* triclinic Rb2NpCl8 (P-1): DFT-HSE06 computed smallest valence-to-conduction band separation at the same k-point 3.57 eV
* orthorhombic sodium aluminate (NaAlO2) (Pna21): GW (G0W0@r2SCAN) computed smallest valence-to-conduction band separation at the same k-point 7.44 eV, QP renormalization factor Z_VBM 0.80, spectral weight of the quasiparticle peak at the CBM 0.87
* monoclinic Tl2Ag2HgF6 (C2/m): DFT-HSE06 computed smallest valence-to-conduction band separation at the same k-point 3.48 eV, computed E_g^SOC 3.20 eV, computed direct gap E_g,dir with spin-orbit coupling included 3.42 eV
* tetragonal In2AlP3 (I-4m2): DFT-HSE06 computed smallest valence-to-conduction band separation at the same k-point 2.10 eV, computed E_g^SOC 2.08 eV
* monoclinic SrCrVO5 (C2/c): DFT-HSE06 computed smallest valence-to-conduction band separation at the same k-point 2.40 eV
* FrYTe4 (P4/nbm): r2SCAN+rVV10 computed smallest valence-to-conduction band separation at the same k-point 0.96 eV, computed E_g^SOC 0.32 eV, computed direct gap E_g,dir with spin-orbit coupling included 0.91 eV
* monoclinic Sr4GeN4 (C2/c): DFT-r2SCAN computed smallest valence-to-conduction band separation at the same k-point 1.50 eV
* monoclinic Ca2PbVCl8 (P2/m): DFT-HSE06 computed smallest valence-to-conduction band separation at the same k-point 3.70 eV, computed E_g^SOC 3.13 eV